{"formula": "silicon", "case": "Te-In pair (Te_Si–In_Si), charge 0, spin 1/2, about C3v symmetry, nucleus: Si with 4 Si at 2.36 Å, 4.27 Å from the atom with the most spin, mean of 3 alike", "xc": "DD-PBE0 on HSE06 geometries", "remark": "the cell is far too small for this state; rough, as it's sensitive to the k-mesh; the isotropic part lacks core polarization", "²⁹Si Fermi contact term [MHz]": -13.9, "A_dip(²⁹Si) (A∥ = A_iso + 2A_dip) [MHz]": 0.08}
{"formula": "4H-silicon carbide", "sg": "#186", "case": "interstitial Pt atom (Pt_i), 4H polytype, charge +1, spin 1/2, about C1 symmetry, nucleus: Si with 4 C at 1.85 to 1.93 Å and 1 Pt at 2.53 Å, 1.87 Å from the atom with the most spin", "xc": "DD-PBE0 on HSE06 geometries", "remark": "the isotropic part lacks core polarization", "²⁹Si Fermi contact term [MHz]": 13.3, "A_dip(²⁹Si) (A∥ = A_iso + 2A_dip) [MHz]": 0.73}
{"formula": "beta-silicon nitride", "case": "Si-O pair (Si_N–O_N), charge -1, spin 1/2, on the N site with 3 Si at a mean 1.74 Å and the N site with 3 Si at a mean 1.74 Å, about C1 symmetry, nucleus: Si with 3 N at 1.75 to 1.76 Å and 1 Si at 2.19 Å, 2.86 Å from the atom with the most spin", "xc": "r²SCAN on HSE06 geometries", "remark": "the isotropic part lacks core polarization", "²⁹Si Fermi contact term [MHz]": -39.0, "A_dip(²⁹Si) (A∥ = A_iso + 2A_dip) [MHz]": -3.05}
{"formula": "zinc-blende Si0.5Ge0.5", "case": "interstitial Mn atom (Mn_i), an ordered alloy, charge 0, spin 3/2, about C3v symmetry, nucleus: Si with 4 Ge at 2.39 to 2.48 Å and 1 Mn at 2.45 Å, 2.45 Å from the atom with the most spin, mean of 3 alike", "xc": "r²SCAN on HSE06 geometries", "remark": "the ground state is unsure; the isotropic part lacks core polarization", "²⁹Si Fermi contact term [MHz]": 18.5, "A_dip(²⁹Si) (A∥ = A_iso + 2A_dip) [MHz]": 1.97}
{"formula": "hafnon (hafnium silicate)", "case": "Y-Si pair (Y_Hf–Si_Hf), charge 0, spin 1/2, about Cs symmetry, nucleus: Si with 4 O at 1.59 to 1.70 Å, 1.7 Å from the atom with the most spin", "xc": "hybrid DFT (HSE06)", "remark": "a lower, rearranged state exists; the isotropic part lacks core polarization", "²⁹Si Fermi contact term [MHz]": 30.5, "A_dip(²⁹Si) (A∥ = A_iso + 2A_dip) [MHz]": -1.06}
{"formula": "alpha-quartz silica", "case": "Zr-Ga pair (Zr_Si–Ga_Si), charge 0, spin 1/2, about C1 symmetry, nucleus: Si with 4 O at 1.60 to 1.62 Å, 3.46 Å from the atom with the most spin", "xc": "r²SCAN on HSE06 geometries", "remark": "HSE06, which gave the structure, may spread the hole too far; the isotropic part lacks core polarization", "²⁹Si Fermi contact term [MHz]": 11.5, "A_dip(²⁹Si) (A∥ = A_iso + 2A_dip) [MHz]": -0.65}